1. ordered MoSe1.5Te0.5, nanosheet: PBEsol (remark: doubtful) ionization potential 5.00 eV